First-principles data

At the HSE03 level, tetragonal Bi2O2Te (space group I4/mmm, No. 139) shows a lowest optical phonon at the zone centre (negative if imaginary) of 26.07 cm⁻¹.

According to DFT-PBEsol, tetragonal ordered CuAl0.5Ga0.5Te2 (space group I-4, No. 82) has a lowest optical phonon at the zone centre (negative if imaginary) of 56.62 cm⁻¹.

At the DFT (r2SCAN) level, monoclinic BeMg3SeTeS2 (space group Cm, No. 8) (uniaxial [010] strain of +1.6%) shows a lowest optical phonon at the zone centre (negative if imaginary) of 65.36 cm⁻¹, a mean electronic relative permittivity of 4.579 and a long-wavelength refractive index (mean over directions) of 2.140.

At the DFT-PBEsol level, ZrNi2In (space group P63/mmc) shows a lowest optical phonon at the zone centre (negative if imaginary) of 88.77 cm⁻¹, a resistivity from phonons at 300 K (in the basal plane) of 17.85 μΩ cm, a resistivity from phonons at 300 K (along c) of 20.17 μΩ cm, an electron-phonon coupling constant λ of 0.310 and an electrons' mean free path at 300 K of 6.324 nm.

According to DFT-PBEsol, trigonal CsMgRhCl6 (space group P312, No. 149) has a lowest optical phonon at the zone centre (negative if imaginary) of 43.71 cm⁻¹, a mean electronic relative permittivity of 3.154, a long-wavelength refractive index (mean over directions) of 1.776 and a birefringence (extraordinary less ordinary index) of -0.170.

At the PET-OMAD-S (machine-learned potential) level, B2 PdCu (space group Pm-3m, No. 221) ((111) biaxial strain, ε = -0.5%) shows a lowest optical phonon at the zone centre (negative if imaginary) of 217.8 cm⁻¹.

At the hybrid DFT (HSE06) level, NaLiAu2Pb2Te4 (space group P2) shows a lowest optical phonon at the zone centre (negative if imaginary) of 25.96 cm⁻¹.

According to DFT (r2SCAN), hexagonal CuCNSe (space group P63mc, No. 186) (fixed CuCNS cell) has a lowest optical phonon at the zone centre (negative if imaginary) of -29.98 cm⁻¹, a mean electronic relative permittivity of 5.048, a long-wavelength refractive index (mean over directions) of 2.247 and a birefringence (extraordinary less ordinary index) of 0.513.

According to DFT (r2SCAN), rhombohedral Ti2PtNiGe2 (space group R3m, No. 160) (uniaxial [0001] strain of -2%) has a lowest optical phonon at the zone centre (negative if imaginary) of 109.9 cm⁻¹, a mean electronic relative permittivity of 19.07 and a long-wavelength refractive index (mean over directions) of 4.366.

According to hybrid DFT (HSE06), cubic Pt3Al (space group Fm-3m, No. 225) has a lowest optical phonon at the zone centre (negative if imaginary) of 73.79 cm⁻¹.

At the PET-OMAD-S+D3(BJ) (machine-learned potential) level, trigonal Mg2H2O3 (space group P-3m1, No. 164) (uniaxial [11-20] strain of -2%) shows a lowest optical phonon at the zone centre (negative if imaginary) of 59.11 cm⁻¹.

At the PET-OMAD-S (machine-learned potential) level, triclinic AgInSnTe3Se (space group P1, No. 1) shows a lowest optical phonon at the zone centre (negative if imaginary) of 39.05 cm⁻¹.

According to PBEsol+D3(BJ), triclinic SbBr3 (space group P-1, No. 2) (remark: doubtful) has a lowest optical phonon at the zone centre (negative if imaginary) of 33.02 cm⁻¹.

At the DFT (r2SCAN) level, WC-type ZrS (space group P-6m2) shows a lowest optical phonon at the zone centre (negative if imaginary) of 304.3 cm⁻¹.

According to PET-OMAD-S+D3(BJ) (machine-learned potential), orthorhombic CaMgS2 (space group Cmcm, No. 63) has a lowest optical phonon at the zone centre (negative if imaginary) of 92.00 cm⁻¹.

According to DFT-PBEsol, rhombohedral Ca2Pt3Si (space group R-3m, No. 166) has a lowest optical phonon at the zone centre (negative if imaginary) of 78.07 cm⁻¹.

At the DFT-PBEsol level, Fe3CoPd2 (space group P4/mmm) shows a lowest optical phonon at the zone centre (negative if imaginary) of 88.10 cm⁻¹.

According to DFT (r2SCAN), Cs2GeCl5I (space group I4mm) has a lowest optical phonon at the zone centre (negative if imaginary) of 38.95 cm⁻¹, a mean electronic relative permittivity of 3.046 and a long-wavelength refractive index (mean over directions) of 1.745.

At the DFT-PBEsol level, tetragonal AgCuAl3 (space group I4mm, No. 107) shows a lowest optical phonon at the zone centre (negative if imaginary) of 47.81 cm⁻¹.

At the DFT-PBEsol level, tetragonal LiCuSc2Se4 (space group I-42m, No. 121) shows a lowest optical phonon at the zone centre (negative if imaginary) of 50.40 cm⁻¹, a mean electronic relative permittivity of 7.061 and a long-wavelength refractive index (mean over directions) of 2.657.

According to DFT (r2SCAN), tetragonal Ti3Pt4 (space group I4/mmm, No. 139) (+1.6% [100] uniaxial strain, lateral dimensions fixed) has a lowest optical phonon at the zone centre (negative if imaginary) of 60.05 cm⁻¹.

According to SevenNet-l3i5 (machine-learned potential), tetragonal AlNiCu4 (space group P4/mmm, No. 123) has a lowest optical phonon at the zone centre (negative if imaginary) of 99.42 cm⁻¹.

At the PET-MAD-S 1.6 (machine-learned potential) level, cubic CaZn2Sn (space group Fm-3m, No. 225) shows a lowest optical phonon at the zone centre (negative if imaginary) of 106.8 cm⁻¹.

At the SevenNet-l3i5 (machine-learned potential) level, orthorhombic Al3Ni2 (space group Cmmm, No. 65) shows a lowest optical phonon at the zone centre (negative if imaginary) of 127.0 cm⁻¹.

According to DFT-PBEsol, monoclinic CaCdAl8O14 (space group C2, No. 5) (+1.5% [010] uniaxial strain, lateral dimensions fixed) has a lowest optical phonon at the zone centre (negative if imaginary) of 56.47 cm⁻¹, a mean electronic relative permittivity of 2.986 and a long-wavelength refractive index (mean over directions) of 1.728.

According to DFT (r2SCAN), tetragonal SrAg2PbS4 (space group I-42m, No. 121) (uniaxial [100] strain of +1.5%) has a lowest optical phonon at the zone centre (negative if imaginary) of 60.20 cm⁻¹.

According to hybrid DFT (HSE06), tetragonal FePdPt2 (space group P4/mmm, No. 123) (uniaxial [110] strain of +1.5%) has a lowest optical phonon at the zone centre (negative if imaginary) of 112.9 cm⁻¹.

According to AM05, NaAgF6 (space group R-3m) (at 1.5 GPa) has a lowest optical phonon at the zone centre (negative if imaginary) of -61.37 cm⁻¹.

According to DFT-PBEsol, tetragonal ScTiCu4GeAl (space group P4/mmm, No. 123) has a lowest optical phonon at the zone centre (negative if imaginary) of 57.75 cm⁻¹.

According to DFT-PBEsol, tetragonal La3MnSb (space group P4mm, No. 99) has a lowest optical phonon at the zone centre (negative if imaginary) of -111.5 cm⁻¹.

At the DFT (r2SCAN) level, tetragonal W4Nb7Mo (space group I4/mmm, No. 139) (fixed Ta4Nb7Mo cell) shows a lowest optical phonon at the zone centre (negative if imaginary) of 59.03 cm⁻¹.

At the DFT-PBEsol level, tetragonal ordered HgSn0.5Si0.5As2 (space group I-4, No. 82) shows a lowest optical phonon at the zone centre (negative if imaginary) of 23.12 cm⁻¹.